Calculated properties

Ta4N5 (I4/m), carbon at an interstitial site, most stable site, C next to 1 N, host N displaced off the lattice sites, C taken from CH4 with release of H2 by r2SCAN+rVV10 on rescaled r2SCAN geometries (remark: not checked against measurements) -> solution energy (without zero-point energy) 4.23 eV, solution energy (with zero-point energy from r2SCAN) 3.70 eV
otherwise H-passivated Si(001)-(2×1) surface, band of the symmetric Si-H stretch of SiH3 bonded to Si (one mode per cell) at the reacting site after the step Si2H6(g) → SiH3* + SiH3* (at the two atoms of one dimer (bare Si and bare C)), 2.4 nm² cell by DFT-PBEsol (remark: the product may have lower forms) -> mean length of the stretching bonds 1.502 Å
ZnTe (F-43m), substitutional Na on the Zn site at the Te-core 30° Shockley partial, Burgers vector 1/6⟨112⟩, line along ⟨110⟩, glide plane (111), lowest core structure found, one defect per 17.3 Å of line by HSE06 on r2SCAN geometries (remark: not checked against measurements; includes the potential of a charged line, which depends on the cell) -> transition level above the bulk valence band (+1/-1, at the core) 1.18 eV
Cl loss from adsorbed NiCl2 to give NiCl* and Cl* on the Ni/Si termination of NiSi(111) after preadsorption of 5.2 I atoms nm⁻², 1.16 nm² cell by RPBE//rev-vdW-DF2 (remark: the barrier may be too high, as the path starts above the reactants' lowest state; the saddle has no imaginary mode on a rigid slab; the layer rearranges into a higher form than its reference, and a lower one may exist; the saddle is mainly another motion than the bond's breaking) -> energy of the transition state less that on the clean surface, both relative to the gas 2.01 eV
p(2×1)-O/Mo(110) with O at 0.5 ML in 3-fold hollow sites, one impact of a neutral 50 eV Ar atom, incident along the normal, aimed at a point 0.1 Å from the highest Mo atom, on a line that passes 1.77 Å from O 1.1 Å above the top and 1.78 Å from O 1.1 Å above the top, slab at 0 K, depths below the host's highest atom, negative above it by r2SCAN molecular dynamics (remark: one trajectory, not a mean) -> depth of the projectile (at 27.6 fs) -1.36 Å, depth of the projectile (at 35.9 fs) -1.84 Å, depth of the projectile (at 43.8 fs) -2.34 Å, depth of the projectile (at 51.6 fs) -2.84 Å, depth of the projectile (at 67.3 fs) -3.85 Å, depth of the projectile (at 75.1 fs) -4.35 Å
ordered Hf0.5Zr0.5O2 (Pc), complex of a scandium dopant on a hafnium site and a silicon dopant on a hafnium site, polar orthorhombic phase, Hf and Zr in alternate (001) planes, charge 0, spin 1/2, about C1 symmetry, nucleus: Zr with 7 O at 2.01 to 2.50 Å, 2.5 Å from the atom with the most spin by DD-PBE0 on HSE06 geometries (remark: a lower, rearranged state exists; the isotropic part is numerically unsure by about 3 MHz; the isotropic part lacks core polarization) -> isotropic ⁹¹Zr hyperfine coupling a 2.14 MHz
polar Pca2_1 Hf0.5Zr0.5O2(001) slab between the Ti faces of two TiN(111) electrodes shorted together, 8 cation planes thick, ordered alloy, rock-salt TiN strained to fit the film, single domain, polarization counted from cubic fluorite, with Al in place of all the outermost cations and 1/2 O removed for each outermost cation at its top interface, at the bottom electrode by TASK on r2SCAN+rVV10 geometries (remark: the same calculation in r2SCAN+rVV10 missed its lab check; an interface reacted; includes any change in the interface's bonding) -> change in the electron barrier on polarization switching (pointing away from the electrode minus toward it) 0.59 eV
Mg on Hf's site near the interface of amorphous HfO2 on amorphous SiO2, 0.2 Å into the amorphous SiO2 from interface 2, at a site bonded to 7 O, Fermi level at the VBM of amorphous HfO2, against hcp Mg and hcp Hf by DFT-HSE06 (remark: one site in one model; includes a wider rearrangement of the stack; not converged with the cell's size; a hybrid's energy for a metal is a doubtful reference; not checked against measurements) -> formation energy (charge 0) 5.92 eV
unpassivated TiN(100) surface, reaction BCl3 → BCl2* + Cl* (dissociative adsorption), 1.16 nm² cell by rev-vdW-DF2//r2SCAN+rVV10 (remark: not checked against measurements) -> adsorption energy before reaction (negative if bound) -2.14 eV, reaction energy (from the separated reactants to the product) -2.00 eV, reaction energy (from the separated reactants to the product, at the best site found) -2.20 eV
amorphous As2Se3, reaction Se-Se + HF → Se-F + H-Se of one molecule with one Se-Se bond, at one 2.35 Å bond picked for a low transition state, for a low product and as typical, with the attacked Se bonded to 1 Se and 1 As, and the leaving Se to 1 Se and 1 As at an angle of 101° to the bond by PBE0-D3(BJ) on r2SCAN+rVV10 geometries (remark: the same calculation in r2SCAN+rVV10 missed its lab check on reaction energies; a learned potential made the glass; other bonds change too; the attacked bond doesn't fully break) -> reaction energy (from the free gas and the empty glass, negative if favourable) 1.31 eV
reaction Al(CH3CH(CH2)CH3)3* → Al(CH3CH(CH2)CH3)2* + CH3CH(CH2)CH3* on Al-terminated D023-ZrAl3(110) by r2SCAN+rVV10//rev-vdW-DF2 (remark: the same calculation in rev-vdW-DF2 missed its lab check; no saddle, as the path falls straight to the products; a reactant or product has no intact minimum) -> energy of the proposed path's top relative to the gas-phase reactant -1.63 eV
non-crystalline In–Ga–Zn oxide with [In]:[Ga]:[Zn] = 1:3:6, O atom (neighbours Ga at 1.82 Å (which has 4 O), Ga at 1.85 Å (4 O), Zn at 2.16 Å (3 O); 2.55 Å from the defect) at an O vacancy holding one H (charge -1; as H on metal; the missing O was bonded to 4 Zn; nearest metals Zn at 1.6 Å, Zn at 1.8 Å, Zn at 1.8 Å, Zn at 2.3 Å and Zn at 3.1 Å) by LAK ΔSCF on r2SCAN geometries (remark: not checked against measurements; a learned potential made the glass; metals trap two of the electrons, and in HSE06 such forms are almost never as stable as charge +1; without the cell's charged background, about 0.2 eV higher per unit of positive charge) -> core-level O 1s binding-energy shift (relative to its element's mean in the defect-free film) 0.07 eV
α-quartz SiO2, complex of a fluorine dopant on an oxygen site and a hafnium dopant on a silicon site, net spin 0 μB at charge +1 and 1 μB at charge 0, in a metastable form at charge 0 by DD-r2SCAN (remark: it has rearranged away from the named sites; one charge is never the lowest (negative U)) -> mass-weighted displacement ΔQ between the charge states (+1/0) 17.11 amu^½ Å, largest displacement of an atom between the charge states (+1/0) 1.15 Å
Si-doped AlAs (F-43m, 6.8×10²⁰ cm⁻³, 3.12% of As sites substituted), periodic array of neutral dopants, at the undoped r2SCAN lattice, no spin-orbit coupling by TASK on r2SCAN geometries (remark: not checked against measurements) -> dopant scattering potential for holes (rms matrix element times cell volume, between states 0.55 Å⁻¹ apart and 0.17 eV from the band edge) 110 eV Å³
non-crystalline In–Ga–Zn oxide with [In]:[Ga]:[Zn] = 5:1:6, O atom (neighbours Zn at 2.00 Å (which has 4 O), Zn at 2.01 Å (4 O), In at 2.14 Å (6 O), In at 2.34 Å (6 O)), defect-free, quenched sample 6 by DFT-r2SCAN (remark: not checked against measurements; a learned potential made the glass) -> initial-state O 1s binding-energy shift (relative to its element's mean in the defect-free film) 0.04 eV
elementary step cyclo[CCCH2CH2CCCH2CH]* + O* -> cyclo[CCCH2CH2CCCHCH]* + OH* on the Ir(100) surface by harmonic transition-state theory on optB88-vdW//rev-vdW-DF2 (remark: the same calculation in rev-vdW-DF2 missed its lab check on barriers) -> log10 of the forward rate constant in s⁻¹ (200 °C, per site at unit coverages) 3.8, log10 of the forward rate constant in s⁻¹ (300 °C, per site at unit coverages) 5.5, log10 of the forward rate constant in s⁻¹ (400 °C, per site at unit coverages) 6.6, log10 of the backward rate constant in s⁻¹ (300 °C, per site at unit coverages) 4.1
monoclinic HfO2, complex of a magnesium dopant on a hafnium site and a titanium dopant on a hafnium site, net spin 0 μB at charge 0 and 1 μB at charge -1, in a metastable form at charge -1 by HSE06 + one-dimensional multiphonon theory (remark: one charge is never the lowest (negative U); such values missed their lab check badly, and real capture can be far faster) -> direct multiphonon capture cross-section at 300 K (electron capture at charge 0) 4.5e-17 cm², direct multiphonon capture cross-section at 150 K (electron capture at charge 0) 3.6e-17 cm², direct multiphonon capture cross-section at 450 K (electron capture at charge 0) 7e-17 cm², direct multiphonon capture coefficient at 300 K (electron capture at charge 0) 4.2e-10 cm³/s, activation energy of the capture cross-section near 300 K (electron capture at charge 0) 0.02 eV
2H-WS2 (P63/mmc) with Ru on 4.17% of the W sites (7.7×10²⁰ cm⁻³), bulk layered crystal, periodic array of neutral dopants, at the undoped r2SCAN+rVV10 lattice, site symmetry mm2, no spin-orbit coupling by r2SCAN on r2SCAN+rVV10 geometries (remark: not checked against measurements; another form is close in energy, and other methods may prefer it) -> shift on doping of the fourth-lowest level into which the conduction band edge splits 0.038 eV, spectral weight of the fourth-lowest level into which the conduction band edge splits 18 %, shift on doping of the fifth-lowest level into which the conduction band edge splits 0.283 eV, spectral weight of the fifth-lowest level into which the conduction band edge splits 11 %
reaction AlI* → Al* + I* on Al/Cu-terminated θ-CuAl2(101) by optB88-vdW//rev-vdW-DF2 (remark: the same calculation in rev-vdW-DF2 missed its lab check) -> activation barrier from the adsorbed reactant 0.24 eV, energy of the transition state relative to the gas-phase reactant -1.67 eV
interstitial hydrogen close to the interface of a-HfO2 on 1L WSe2, 0.4 Å into the monolayer WSe2 from interface 2, bonded to 1 O at charge +1, bonded to 1 Hf at charge -1 by HISS (remark: one site in one model; a metastable level in HSE06; the same calculation in HSE06 missed its lab check) -> transition level above valence band of monolayer WSe2 (0/-1) 0.82 eV
Ti substituting for Sc at the coincidence interface of Al3Sc(111) with N-terminated wurtzite AlN(000-1), one solute atom per 1.16 nm², matched at 4:13 surface cells, rotated by 13.9°, AlN strained by 3.2% and 3.2% by RPBE (remark: the same calculation in r2SCAN missed its lab check; an idealized interface, with no sites tried inside the AlN; the conductor would break within itself first; the fracture surfaces are metastable) -> Rice-Wang change in the work of separation per solute atom (negative if embrittling) (solute on the Al3Sc fracture surface) -0.23 eV
post-reaction complex of the ligand exchange HfF4 + In(CH3)3 → Hf(CH3)F3 + In(CH3)2F in the gas phase, singlet by PBE0-D3(BJ)//ωB97X-D3(BJ) (remark: not checked against measurements) -> enthalpy at 298 K relative to the separated reactants -65.7 kJ/mol
third transition state in the aqueous cleavage of the Si-O bond of Si(C6H5)(OH)2-OSiH3 (a cluster model of a low-k film or a silane's monolayer) by water, 3 further explicit waters, in pure water, associative path; at this point: Si-O breaks and H transfer by B3LYP-D4/C-PCM -> Si-O distance (bond to the leaving group) 1.901 Å, magnitude of the imaginary frequency 416 cm-1
amorphous In-Ga-Zn oxide (In:Ga:Zn = 1:1:2), Zn atom (bonded to 4 O; 3.89 Å from the defect) at an O vacancy holding one H (charge -1; as H on metal; the missing O was bonded to 1 Ga and 2 Zn; nearest metals Zn at 1.6 Å, Ga at 1.7 Å, Zn at 2.1 Å, Zn at 3.2 Å and Ga at 3.3 Å) by LAK on r2SCAN geometries (remark: such values missed their lab check; a learned potential made the glass; it may ionize in a larger cell; metals trap two of the electrons, and in HSE06 such forms are almost never as stable as charge +1) -> quadrupole coupling C_Q of ⁶⁷Zn 39.0 MHz